Computed values

Formula & System & Method & Remark & Initial-state O 1s core-level binding energy shift relative to the O average in the defect-free film [eV] & Defect-induced initial-state shift in the O 1s binding energy of the same atom [eV] \\
\hline
amorphous In-Ga-Zn oxide (In:Ga:Zn = 4:1:1) & O atom (of a hydroxyl; neighbours In at 2.25 Å (which has 6 O), In at 2.36 Å (6 O), In at 2.37 Å (4 O); H at 0.999 Å; 1.0 Å from the defect) at interstitial H (charge -1; as a hydroxyl; nearest metals In at 2.6 Å, In at 2.6 Å, In at 2.7 Å, Ga at 3.1 Å and In at 3.1 Å) & r²SCAN & not checked against measurements; a learned potential made the glass; metals trap two of the electrons, and in HSE06 such forms are almost never as stable as charge +1; includes a lasting rearrangement of the glass; without the cell's charged background, about 0.2 eV higher per unit of positive charge; with the core hole its sign may differ & 0.96 & 1.48 \\
amorphous In-Ga oxide (In:Ga = 1:2) & O atom (bonded to 3 In and 1 Ga; 3.47 Å from the defect) at an O vacancy (charge 0; the missing O was bonded to 1 In and 2 Ga; nearest metals Ga at 1.2 Å, In at 2.2 Å, Ga at 2.6 Å, Ga at 2.8 Å and Ga at 3.5 Å) & r²SCAN & not checked against measurements; a learned potential made the glass; with the core hole its sign may differ & -0.35 & -0.13 \\
amorphous Ga-Zn oxide (Ga:Zn = 2:1) & O atom (bonded to 2 Ga and 1 Zn; 2.62 Å from the defect) at an O vacancy holding one H (charge -1; as H on metal; the missing O was bonded to 2 Ga and 2 Zn; nearest metals Ga at 1.8 Å, Zn at 2.1 Å, Zn at 2.1 Å, Ga at 2.4 Å and Ga at 3.3 Å) & r²SCAN & not checked against measurements; a learned potential made the glass; metals trap two of the electrons; includes a lasting rearrangement of the glass; without the cell's charged background, about 0.2 eV higher per unit of positive charge; with the core hole its sign may differ & -0.33 & 0.24 \\
non-crystalline In-Ga oxide of metal composition In:Ga = 1:1 & O atom (bonded to 2 In and 1 Ga; 3.13 Å from the defect) at an O vacancy (charge 0; the missing O was bonded to 3 In and 1 Ga; nearest metals In at 1.6 Å, In at 2.0 Å, Ga at 2.4 Å, In at 2.4 Å and In at 3.7 Å) & r²SCAN & not checked against measurements; a learned potential made the glass; with the core hole its sign may differ & 0.04 & -0.01 \\
non-crystalline In-Ga oxide of metal composition In:Ga = 1:5 & O atom (bonded to 3 Ga; 2.66 Å from the defect) at an O vacancy with two H 4.0 and 5.8 Å away (charge +2; as one H on metal and a hydroxyl; the missing O was bonded to 3 Ga; the metals nearest to the vacant site are Ga at 2.1 Å, Ga at 2.2 Å, Ga at 2.6 Å, Ga at 2.8 Å and Ga at 3.0 Å) & r²SCAN & not checked against measurements; a learned potential made the glass; includes a lasting rearrangement of the glass; without the cell's charged background, about 0.2 eV higher per unit of positive charge; with the core hole its sign may differ & 0.26 & 0.32 \\
non-crystalline Ga-Zn oxide of metal composition Ga:Zn = 1:5 & O atom (bonded to 1 Ga and 3 Zn; 3.16 Å from the defect) at an O vacancy holding one H (charge -1; as H on metal; the missing O was bonded to 1 Ga and 3 Zn; nearest metals Ga at 1.6 Å, Zn at 1.7 Å, Zn at 2.1 Å, Zn at 2.2 Å and Zn at 3.0 Å) & r²SCAN & not checked against measurements; a learned potential made the glass; it may ionize in a larger cell; metals trap two of the electrons, and in HSE06 such forms are almost never as stable as charge +1; without the cell's charged background, about 0.2 eV higher per unit of positive charge; with the core hole its sign may differ & 0.07 & -0.39 \\
amorphous 3:2:1 indium-gallium-zinc oxide & O atom (bonded to 1 In, 1 Ga and 1 Zn; 2.86 Å from the defect) at an O vacancy (charge 0; the missing O was bonded to 3 In; nearest metals In at 1.7 Å, In at 2.0 Å, In at 2.3 Å, Ga at 3.0 Å and Ga at 3.5 Å) & r²SCAN & not checked against measurements; a learned potential made the glass; with the core hole its sign may differ & -0.10 & 0.22 \\
non-crystalline In-Zn oxide of metal composition In:Zn = 5:1 & O atom (bonded to 2 In and 1 Zn; 3.27 Å from the defect) at two interstitial H from a split H2 (charge 0; as one H on metal and a hydroxyl; the metals nearest to either H are In at 1.8 Å, Zn at 2.3 Å, Zn at 2.4 Å, In at 2.8 Å and In at 2.8 Å) & r²SCAN & not checked against measurements; a learned potential made the glass; with the core hole its sign may differ & -0.47 & -0.07 \\
non-crystalline Ga-Zn oxide of metal composition Ga:Zn = 1:1 & O atom (bonded to 1 Ga and 3 Zn; 2.75 Å from the defect) at an O vacancy (charge +2; the missing O was bonded to 2 Ga and 1 Zn; nearest metals Zn at 1.6 Å, Ga at 2.2 Å, Ga at 2.6 Å, Zn at 3.2 Å and Ga at 3.3 Å) & r²SCAN & not checked against measurements; a learned potential made the glass; includes a lasting rearrangement of the glass; without the cell's charged background, about 0.2 eV higher per unit of positive charge; with the core hole its sign may differ & 0.07 & 0.26 \\
amorphous 1:4:1 indium-gallium-zinc oxide & O atom (bonded to 1 In and 2 Ga; 3.08 Å from the defect) at an O vacancy (charge 0; the missing O was bonded to 1 In and 3 Ga; nearest metals Ga at 1.5 Å, Ga at 2.0 Å, Ga at 2.4 Å, In at 2.5 Å and Ga at 3.2 Å) & r²SCAN & not checked against measurements; a learned potential made the glass; with the core hole its sign may differ & 0.02 & 0.03 \\